Simulation summary

According to ensemble Monte Carlo (on r2SCAN's valleys corrected by HSE06), Mg1 O5 Zn4 (Imm2, no. 44) (bands: hse06, direction: fastest, kelvin: 600, field: 100, length: 50) has a maximum electron drift velocity (T = 600 K) of 2.20 10⁷ cm/s, a field strength at which the electron drift velocity rises to 90% of its maximum (T = 600 K) of 290 kV/cm, an electron v_d at 100 kV/cm, 600 K of 0.81 10⁷ cm/s, an ensemble-averaged electron energy at a field of 100 kV/cm and a lattice temperature of 600 K of 0.096 eV, a transient electron drift velocity averaged over the initial 50 nm at 100 kV/cm and 600 K of 0.76 10⁷ cm/s and a MC-simulated electron mobility μ_n along the applied field at T = 600 K of 95 cm² V⁻¹ s⁻¹.

At the ensemble Monte Carlo (on r2SCAN's valleys corrected by HSE06) level, Mg3 N2 (R-3c, no. 167) (bands: hse06, direction: fastest, kelvin: 600, field: 100, length: 50) shows a maximum electron drift velocity (T = 600 K) of 2.62 10⁷ cm/s, a field strength at which the electron drift velocity rises to 90% of its maximum (T = 600 K) of 160 kV/cm, an electric field at peak electron drift velocity at 600 K of 220 kV/cm, a relative decrease in electron velocity between the peak-velocity field and twice that field at 600 K of 32 %, an electron v_d at 100 kV/cm, 600 K of 1.72 10⁷ cm/s and an ensemble-averaged electron energy at a field of 100 kV/cm and a lattice temperature of 600 K of 0.133 eV.